We ran r2SCAN on the (010) MgCu₂SnSe₄ surface in Pmn2₁ (14.0 Å thick) and found that its WF is 5.17 eV.